Calculated properties

[r2SCAN] Zr4Ni2N (space group Fd-3m): volume per atom = 16.1 Å³ per atom
[r2SCAN] ThPt₂Zn₄(110) surface (space group P4₂/mnm): surface energy per unit area = 1.26 J m⁻²
[the study of a defect (r²SCAN, against HSE06's band edges)] YSc₂N₃ (space group P-3m1), point defect Liᵢ: defect formation energy at mid-gap under the most favorable growth conditions = 1.20 eV, formation energy of the interstitial with the Fermi level at midgap, referenced to the pure element = 1.20 eV
[r²SCAN+rVV10] Ag₈Hg₁₆In₇IrSe₃₂ (space group P1): volume per atom = 27.8 Å³ per atom
[r2SCAN] Y₂Sc₂Ge₂O (space group I4/mmm): site magnetic moment (max.) = 0.18 μ_B, J_s = 0.14 T, spin polarization ratio at the Fermi energy (absolute value) = 37 %, energy by which FM order is favored over the best competing order = 29.3 meV per magnetic atom
[r2SCAN] CaCu₂Si (space group P6₃/mmc): calculated energy gap = 0.00 eV
[r²SCAN+rVV10] HgInSbTe(11-20) surface (space group R3m): surface energy per unit area = 0.39 J m⁻²
[r2SCAN] TaFePt2 (space group I4/mmm), neutral Fe vacancy: change in net magnetic moment per vacancy = -2.59 μ_B
[HSE06] LiLaW2O8 (space group P-1): volume per atom = 13.4 Å³ per atom
[HSE06] Ca₃GaAs₃ (space group Pnma): formation energy from the elements = -1.12 eV/atom
[HSE06] rhombohedral K₂Sn₂O₃: calculated smallest direct gap = 1.64 eV, calculated band gap with SOC = 1.54 eV
[r2SCAN] Na₅AgO₄ (space group C2/m): formation energy from the elements = -1.19 eV/atom